Calculated properties

With TASK, we obtain for a Si dangling bond (backed by three Si, a centre of the Pb family) near the interface of HfO2 over a SiO2 interfacial layer on Si(110) (0.9 Å beneath the top (110) surface of Si in contact with SiO2, interface 1) (remark: one site in one model; one charge is only metastable; the same calculation in HSE06 failed its lab check) a (0/-1) charge transition level above the Si VBM of 1.19 eV.

With harmonic transition-state theory on rev-vdW-DF2, we obtain for the elementary step CH3C(O)2CHC(CH2)O* + * → CH3C(O)2CHC(CH)O* + H* on Ru(10-11) (remark: this method missed its lab check on barriers) a log10 k_fwd (s⁻¹) at 200 °C of 5.9, a log10 k_fwd (s⁻¹) at 300 °C of 7.2, a log10 k_fwd (s⁻¹) at 400 °C of 8.1 and a base-10 logarithm of the per-site reverse rate constant in s⁻¹ at 300 °C and unit coverages of 6.4.

With RPBE on r²SCAN geometries, we obtain for W at an Ru site in a-Ru80P20 (mean of the per-site values) (remark: not checked against measurements; a learned potential made the glass) an E_f of the substitutional defect relative to bulk W and bulk Ru of -0.36 eV.

Calculations on SiMe3Cl adsorbed on bare Ta(110) (coverage 0.81 per nm², reacted: split into SiC3H9 (on Ta) and Cl (on Ta), 1 Si-Cl bond opened) with r²SCAN+rVV10 (remark: this method missed its lab check; other products may be lower) yield a reactive adsorption energy from the gas (negative if exothermic) of -3.05 eV.

With r²SCAN-D4/SMD//B3LYP-D4, we obtain for the aqueous reaction H2SO4 + Si(OH)3(NHSiH3) → SiH3(NH2) + Si(OH)3(OS(O)2(OH)) (undissociated molecules at 1 mol/L in pure water, no explicit solvent) (remark: checked against only a few measurements) a G(products) − G(reactants) at 25 °C of -25.3 kJ/mol.

Calculations on the gas-phase reaction SiBr2(CH3)2 → SiBr(CH3)2 + Br with CCSD(T)//PBE0-D3(BJ) (remark: not checked against measurements) yield a reaction enthalpy ΔrH at T = 298 K of 403.2 kJ/mol.

With ωB97M-V//ωB97X-D3(BJ), we obtain for the gas-phase dissociative electron attachment e⁻ + WCl5(NCO) → WCl5 + NCO⁻ (remark: not checked against measurements; far from the other functionals) an Eth (thermochemical, 0 K) of -1.16 eV.

Calculations on a two-atom system of uncharged Al and Sr in free space (lowest state found, φ defined by V(r) = (Z_1Z_2e²/4πε_0r)φ(r)) with scalar-relativistic r²SCAN (remark: not checked against measurements) yield an interatomic screening function at 1.1 Å separation of 0.0116, an interatomic screening function at 1.2 Å separation of 0.00882, an interatomic screening function at 1.3 Å separation of 0.00659, an interatomic screening function at 1.4 Å separation of 0.00493, an interatomic screening function at 1.5 Å separation of 0.00371 and an interatomic screening function at 1.6 Å separation of 0.00281.

With r²SCAN+rVV10//rev-vdW-DF2, we obtain for MoCl5 on Mo(110) (remark: the same calculation in rev-vdW-DF2 missed its lab check on binding energies; some starts fell apart, so it may be short-lived) a harmonic free energy of adsorption at 10 Pa and 200 °C of -5.52 eV, a harmonic free energy of adsorption at 10 Pa and 300 °C of -5.23 eV and a harmonic free energy of adsorption at 10 Pa and 400 °C of -4.95 eV.

Calculations on gaseous TiHF3 with PBE0-D3(BJ) yield a total dipole moment of 0.18 D, a HOMO level of -9.75 eV, a theoretical HOMO-LUMO separation of 6.80 eV, a zero-point vibrational energy (ZPVE) of 35.3 kJ/mol, a S°(298 K) of 299 J/(mol K) and a harmonic vibrational frequency of the most intense IR band of 821 cm-1.

Calculations on an isolated pair of neutral P and Zr atoms (lowest electronic state found, head-on collision, by centre-of-mass energy) with scalar-relativistic Hartree-Fock (remark: not checked against measurements) yield a distance of closest approach at 1000 eV of 0.526 Å and a distance of closest approach at 3000 eV of 0.3522 Å.

With r²SCAN, we obtain for S on Rh's site at the top of the slip by 1/6[11-2] on (111) in Rh (space group Fm-3m) a Bader charge on S at the site closest to the fault plane of -0.34 e, a dNN(S), site closest to fault plane of 2.328 Å, a net atomic charge of S from Bader analysis, far from the fault of -0.34 e, a dNN(S) far from the fault of 2.319 Å and a relaxation volume far from the fault of 2.0 Å3.

Calculations on a C atom (bonded to 3 H and C; one of 2 alike) of intact adsorbed acetylacetone (enol) on clean AlN(10-10) (coverage = 1.08/nm2) with PBEsol ΔSCF on r²SCAN+rVV10 geometries (remark: not checked against measurements; at best metastable, as a reacted form is lower) yield a C 1s binding energy shift relative to C bonded to 3 H and C in gas-phase Hacac (1.50 Å from its heavy neighbor) of -0.84 eV.

Calculations on the etch step *NH + HCl(g) → Cl (on 1 Ga) + *NH-H (HCl splitting its H-Cl bond) on GaN(10-10) passivated with a single NH2 on every outermost Ga and a single H on every outermost N (A_cell = 0.99 nm²) with rev-vdW-DF2//r²SCAN+rVV10 (remark: not checked against measurements) yield a product energy relative to the separated reactants of 0.92 eV.

Calculations on a Zn substitutional on Si in disilicon dinitride oxide (space group Cmc21) (charge -1, spin 1/2, about C1 symmetry, nucleus: O with 2 Si at 1.62 to 1.63 Å, 2.66 Å from the atom with the most spin) with HSE yield an oxygen-17 hyperfine interaction tensor eigenvalue closest to zero of -6.70 MHz, a principal component of A(¹⁷O) with the second-largest magnitude of -6.81 MHz, a ¹⁷O principal hyperfine coupling constant (largest in magnitude) of -16.9 MHz and a core-polarization contribution to the ¹⁷O isotropic hyperfine coupling constant of 2.42 MHz.

Calculations on Y substituting for Hf paired with an O vacancy at the 180° domain wall on (010) in polar orthorhombic (Pca2₁) HfO2 (tetragonal mode preserved across the wall, polar layers in registry, charge state +1, defect pair at (0, 0, 0) and (0.25, -0.25, 0.25) in the nonpolar parent cell, 3-fold coordinated O site, one pair per 53 Å² of wall, wall motion with O remaining inside its cation tetrahedron) with PBEsol on r²SCAN+rVV10 geometries (remark: not checked against measurements) yield a DW migration barrier, defect-free, same wall area of 0.234 eV.

Calculations on a Ga atom (bonded to 4 O; 3.25 Å from the defect) at an O vacancy (charge 0; the missing O was bonded to 2 Ga and 1 Zn; nearest metals Ga at 1.6 Å, Ga at 1.7 Å, Zn at 2.6 Å, Ga at 3.3 Å and Zn at 3.5 Å) in low-density amorphous InGaZnO4 (5.24 g/cm³) with r²SCAN (remark: such values missed their lab check; a learned potential made the glass) yield a NQCC C_Q for Ga-71 of 12.5 MHz and an asymmetry parameter of the nuclear quadrupole interaction of 0.16.

Calculations on an In atom (neighbours O at 2.12, 2.16, 2.17, 2.20 and 2.33 Å; H at 1.90 Å; nearest metal In at 3.21 Å; 1.9 Å from the defect) at an O vacancy holding two H (charge 0; as two H on metals; the missing O was bonded to 4 In; nearest metals In at 2.0 Å, In at 2.2 Å, In at 2.3 Å, In at 2.6 Å and In at 3.7 Å) in amorphous In2O3 with HSE06 on r²SCAN geometries (remark: such values missed their lab check, which had only other elements; a learned potential made the glass) yield a ¹¹⁵In nuclear quadrupole coupling constant (C_Q) of 146 MHz and an asymmetry parameter of the nuclear quadrupole interaction of 0.08.

With scalar-relativistic CCSD(T), we obtain for a two-atom system of uncharged As and Xe in free space (zero of energy at infinitely separated atoms, lowest electronic state obtained) (remark: not checked against measurements) an interaction energy at a separation of 2.4 Å of 2.099 eV, an interaction energy at a separation of 2.6 Å of 1.663 eV, an interaction energy at a separation of 2.8 Å of 0.954 eV, an interaction energy at a separation of 3 Å of 0.526 eV, an interaction energy at a separation of 3.25 Å of 0.235 eV and an interaction energy at a separation of 3.5 Å of 0.094 eV.

Calculations on Cu on Ga's site with added H near the interface of amorphous Al2O3 on amorphous InGaZnO4 (1.9 Å into the amorphous InGaZnO4 from interface 1) with HISS (remark: one site in one model; the glass itself may hold the carrier; the same calculation in HSE06 missed its lab check) yield a (0/-1) charge transition level above the a-InGaZnO4 VBM of 3.47 eV.

Calculations on the intermediate in the aqueous oxidation of the Si-Ge bond of Si(OH)3-GeH3 (a cluster model of SiGe) by HO2⁻ (3 further explicit waters, etchant at 1 mol/L, multistep oxidation; at this point: adduct) with ωB97M-V/SMD//B3LYP-D4 yield a WBI of the Si–Ge bond to the leaving group of 0.79, an intrinsic atomic orbital partial charge on the central silicon atom of 1.57 e and an intrinsic atomic orbital (IAO) charge of the departing germanium of 0.09 e.

Calculations on the reaction Al(N(CH3)2)3* + Ti(N(CH3)2)2Cl2* → Al(N(CH3)2)3Cl* + Ti(N(CH3)2)2Cl* on Al-terminated Al3Ti(110) with harmonic transition-state theory on RPBE//rev-vdW-DF2 (remark: close to its periodic image, so may depend on the cell's size; a much lower path may exist) yield a base-10 logarithm of the per-site forward rate constant in s⁻¹ at 200 °C and unit coverages of -2.1, a base-10 logarithm of the per-site forward rate constant in s⁻¹ at 300 °C and unit coverages of 0.7, a base-10 logarithm of the per-site forward rate constant in s⁻¹ at 400 °C and unit coverages of 2.7 and a base-10 logarithm of the per-site reverse rate constant in s⁻¹ at 300 °C and unit coverages of 2.3.

Calculations on the band of the rock of CH3 bonded to C (mixed with the skeletal bend at C bonded to three C and N; the 4th highest in wavenumber of 4 such; one mode per cell) at the reacting site after the step O-H* + Mo(NtBu)2(NMe2)2 → O-Mo(NtBu)2(NMe2)* + HNMe2 on α-cristobalite SiO2(101) with 4.9 single silanols per nm² (1.6 nm² cell) with GGA-PBEsol (remark: such values missed their lab check in r2SCAN+rVV10; the product may have lower forms; less sure, as it couples to atoms that were held) yield a harmonic wavenumber of 553 cm-1.

With r²SCAN ΔSCF on HSE06 geometries, we obtain for an In atom (bonded to 4 As at 2.62 Å; 6.6 Å into the In0.5Al0.5As from the interface) in a stack of coherent epitaxial film of In0.5Al0.5As on the (001) surface of In0.5Ga0.5As (remark: atoms' shifts narrowly missed their lab check; one small model of the interface; the alloy is an ordered stand-in; includes this model's interface dipole) a core-level shift (CLS) of In 3d from its mean binding energy at interior sites of the In0.5Ga0.5As of 0.09 eV.